Simulation summary

CoTe (space group P4/nmm, #129), two-dimensional structure, 4-layer stack by r2SCAN → near-Fermi-level density of states (DOS, window half-width ≈ 0.2 eV) 0.890 states/eV per atom
(010) Au3In5Sb surface (space group Imm2, #44), d_slab = 7.0 Å by r2SCAN → near-Fermi-level density of states (DOS, window half-width ≈ 0.2 eV) 0.403 states/eV per atom
(11-20) TaWMo2C4 surface (space group P3m1, #156), d_slab = 7.3 Å by vdW-DF-cx → near-Fermi-level density of states (DOS, window half-width ≈ 0.2 eV) 0.582 states/eV per atom
Pt2Pd2Sn, (100) surface slab, t_film ≈ 9 Å, surface ∥ parent {100}_tet, Ni replacing the outermost Pd by PBEsol → near-Fermi-level density of states (DOS, window half-width ≈ 0.2 eV) 0.950 states/eV per atom, spin polarization around the Fermi energy -28.78 %, maximum atom-resolved spin moment 0.471 Bohr magnetons
Ti2NbMo3 (space group Amm2), (010) surface, 8.7 Å film by PBEsol → near-Fermi-level density of states (DOS, window half-width ≈ 0.2 eV) 1.271 states/eV per atom
(11-20) FeCo2Ni surface (space group R3m, #160), d_slab = 4.9 Å by HSE06 (remark: doubtful: the run may have ended in a false, metastable or unconverged electronic or spin state) → near-Fermi-level density of states (DOS, window half-width ≈ 0.2 eV) 0.191 states/eV per atom, spin polarization around the Fermi energy 50.65 %, maximum atom-resolved spin moment 3.386 Bohr magnetons
In5S7 (space group C2/m), neutral In vacancy (site 3 of 3), 36-atom cell by r2SCAN → near-Fermi-level density of states (DOS, window half-width ≈ 0.4 eV) 0.021 states/eV per atom
MgLaRh4 (space group F-43m, #216), neutral magnesium on the lanthanum site (MgLa), supercell of 24 atoms by HSE03 → near-Fermi-level density of states (DOS, window half-width ≈ 0.4 eV) 0.634 states/eV per atom
(010) CsHg2InSe4 surface (space group I222, #23), d_slab = 12.6 Å by SOGGA → ionization energy 5.60 eV
Nb2WRuO8 (space group Cmmm, #65) by PET-OMat-S (machine-learned potential) (remark: without LO-TO splitting) → highest-frequency Γ mode without LO–TO splitting 835 cm⁻¹
(110) NbNi2Al surface (space group P4/mmm, #123), d_slab = 17.6 Å by HISS → E_vac − E_F 4.39 eV
Sc2Zn3Si (space group Fmmm, #69), neutral scandium vacancy (VSc) (next to 2 Sc, 2 Si and 10 Zn), supercell size: 36 atoms, reference: pure elements by r²SCAN+D3(BJ)-ATM → E_f 2.92 eV
Cs2NaCrF6 (space group Fm-3m), neutral Cs vacancy, 40-atom cell by LDA → cell spin magnetic moment 11 Bohr magnetons, maximum atom-resolved spin moment 2.716 Bohr magnetons
Nb3Ru (space group Fm-3m, #225), molybdenum substitutional on niobium (MoNb) (next to 8 Nb), site fraction 1/24 by r2SCAN → ΔE_sub -0.22 eV
Sc2Co3Pt (space group P63/mmc, #194), neutral scandium vacancy (VSc), supercell of 36 atoms by PBEsol → average outward relaxation of the first-neighbor shell around the defect -0.048 Å, largest displacement of a host atom 0.380 Å
CaYAgS3 (space group C2/m, #12) by HISS → calculated largest gap near E_F 1.994 eV, calculated E_LUMO − E_HOMO 1.994 eV
(11-20) BaSr2Ca4 surface (space group P3m1, #156), d_slab = 8.0 Å by HSE06 (remark: doubtful) → near-Fermi-level density of states (DOS, window half-width ≈ 0.2 eV) 1.067 states/eV per atom
Ga8PAs7 (space group Fmm2), neutral Ga-on-As antisite (site 2 of 3), 32-atom cell, from the pure elements by LDA (remark: doubtful: it includes the strain energy of another functional's geometry) → E_f 1.70 eV
Ba2In5AlGa2 (space group P-4m2, #115) by WC (remark: doubtful: it includes the strain energy of another functional's geometry) → enthalpy of mixing ΔH_mix from the P-4m2 end members Ba2In5Al3 and Ba2In5Ga3 -1.703 meV atom⁻¹
La2PdSi3 (space group Fmmm), Ba substituting for La (next to 4 Pd and 8 Si), 1 in 8 by PBEsol → ΔE_sub 1.21 eV
V4SO7 (space group Imm2, #44), middle dopant pair by HSE06 → near-Fermi-level density of states (DOS, window half-width ≈ 0.4 eV) 0.008 states/eV per atom, cell spin magnetic moment 8 Bohr magnetons, maximum atom-resolved spin moment 1.217 Bohr magnetons
(10-10) CaAuSb surface (space group P63mc, #186), d_slab = 16.1 Å by PBEsol → surface formation energy 0.97 J/m2
InGaTe3 (space group Cmc21, #36) by BEEF-vdW → threshold energy for strong absorption (10 per micrometer) 1.376 eV, reflectance at 589 nm 40.96 %, refractive index at 589 nm 3.906, 589 nm extinction coefficient 1.547, refractive index at 193 nm 1.067
Zn7S4Se3 (space group R3, #146), iodine substitutional on selenium (ISe), site fraction 1/6 by PBEsol → ΔE_sub 2.06 eV